- BaCd3Sn4P8 [P-4]: r2SCAN meta-GGA ratio of r2SCAN's gap to the mean electron mass 6.1 eV/mₑ
- BaCa2Cd4Zn2P6 [C2/m]: r2SCAN meta-GGA ratio of r2SCAN's gap to the mean electron mass 5.2 eV/mₑ
- BaCaMgCd6P6 [P312]: r2SCAN meta-GGA ratio of r2SCAN's gap to the mean electron mass 3.5 eV/mₑ